Calculated properties

r2SCAN+rVV10 predicts that Au₃InTiTe₄ in P-43m, cubic has an electron density of states mass of 4.7 m_e, an effective density of conduction states at 300 K of 2.5e+20 per cm³, a distance to the next conduction band of 0.12 eV, a hole mass of 0.55 m_e, a hole density of states mass of 1.2 m_e and an effective density of valence states at 300 K of 3.2e+19 per cm³.
r2SCAN meta-GGA predicts that MgAu2ZnGa in P3m1 has a quadrupole coupling size (Zn) of 20.5 MHz, a highest NQR line (Zn) of 6.16 MHz, a field gradient Vzz (Ga) of -8.13 ×10²¹ V/m², a field gradient's asymmetry (Ga) of 0.00, a quadrupole coupling size (Ga) of 33.6 MHz and a highest NQR line (Ga) of 16.8 MHz.
r2SCAN+U gives Na₂BaCuV₂O₈ in C2/c, monoclinic a theoretical band gap of 2.25 eV.
r2SCAN meta-GGA gives EuCrO4(OH) in P21/c a bulk over shear modulus of 1.76, a longitudinal sound speed of 4.44 km/s, a transverse sound speed of 2.53 km/s, a mean sound speed of 2.81 km/s, a Debye temperature of 361 K and a minimum lattice thermal conductivity of 0.98 W/(m K).